Simulation summary

Compound & Case & Method & Algebraically smallest sum of Hirshfeld atomic spin populations over one NMe2 ligand & max. Hirshfeld spin on one NMe2 ligand \\
\hline
gaseous YH(NMe2)2⁺ & doublet, cation of: bis(dimethylamido)hydridoyttrium & ωB97X-D3(BJ) & 0.02 & 0.95 \\
gaseous Y(NH2)(NMe2)2⁺ & doublet, cation of: amidobis(dimethylamido)yttrium & ωB97X-D3(BJ) & 0.03 & 0.95 \\